Calculated properties

Task: estimate the DFT-PBEsol result for Ag₂CrInO₄ (silver chromium indium oxide) (No. 12) (remark: not the ground state).
Answer: volume 13.1 Å³/atom